gas-phase reaction AsCl2(OtBu) → AsCl2 + OtBu / r2SCAN-D4//PBE0-D3(BJ) (remark: not checked against measurements) / bond dissociation energy at 298 K (as an enthalpy): 284.7 kJ mol⁻¹
gas-phase reaction BMe2(NMe2) → BMe2 + NMe2 / PBE0-D3(BJ) (remark: not checked against measurements) / bond dissociation energy at 298 K (as an enthalpy): 497.4 kJ mol⁻¹ / reaction entropy at a temperature of 298 K and a pressure of 1 bar: 199 J/(mol K)
gas-phase reaction InCl2(acac) → InCl2 + acac, acac: acetylacetonato / PBE0-D3(BJ) (remark: not checked against measurements) / bond dissociation energy at 298 K (as an enthalpy): 350.1 kJ mol⁻¹ / reaction entropy at a temperature of 298 K and a pressure of 1 bar: 209 J/(mol K)
gas-phase reaction HfCp2I2 → HfCp2I + I / ωB97M-V//PBE0-D3(BJ) (remark: not checked against measurements) / bond dissociation energy at 298 K (as an enthalpy): 293.4 kJ mol⁻¹ / Gibbs free energy change of the reaction at 298 K and 1 bar: 252 kJ mol⁻¹ / Gibbs free energy change of the reaction at 500 K and 1 bar: 224 kJ mol⁻¹ / Gibbs free energy change of the reaction at 700 K and 1 bar: 195 kJ mol⁻¹
gas-phase reaction Si(SiH3)F3 → SiF3 + SiH3 / ωB97M(2)//PBE0-D3(BJ) / bond dissociation energy at 298 K (as an enthalpy): 345.6 kJ mol⁻¹
gas-phase reaction AgCl(PEt3) → AgCl + PEt3 / r2SCAN-D4//PBE0-D3(BJ) (remark: not checked against measurements) / bond dissociation energy at 298 K (as an enthalpy): 208.6 kJ mol⁻¹
gas-phase reaction WOF4(PH3) → WOF4 + PH3 / ωB97M-V//PBE0-D3(BJ) (remark: this method missed its lab check) / bond dissociation energy at 298 K (as an enthalpy): 42.0 kJ mol⁻¹ / Gibbs free energy change of the reaction at 298 K and 1 bar: 7 kJ mol⁻¹ / Gibbs free energy change of the reaction at 500 K and 1 bar: -19 kJ mol⁻¹ / Gibbs free energy change of the reaction at 700 K and 1 bar: -44 kJ mol⁻¹
gas-phase reaction In(NH2)(NMe2)2 → In(NH2)(NMe2) + NMe2 / r2SCAN-D4//PBE0-D3(BJ) (remark: not checked against measurements) / bond dissociation energy at 298 K (as an enthalpy): 191.3 kJ mol⁻¹